| Crystal | Space group | Case | Method | Result |
|---|---|---|---|---|
| ordered MgSe0.5Te0.5 | R3m | - | PBEsol | computed band gap 1.68 eV |
| γ-copper monobromide | F-43m | -0.8% uniaxial strain along [110] | PET-MAD-S 1.6 (machine-learned potential) | lowest optical phonon at the zone centre (negative if imaginary) 136.4 cm⁻¹ |
| ordered CdS0.25Se0.75 | P4/mmm | - | LDA | density of states within about 0.2 eV of the Fermi level 0.283 states/eV per atom |
| MnFePtNi | Pmmm | - | PBE | lattice constant a 3.659 Å; lattice constant b 3.776 Å; lattice constant c 3.794 Å; density 11.55 g/cm³; mean distance to the nearest neighbour 2.629 Å; shortest distance from Fe to its first shell of neighbours 2.629 Å |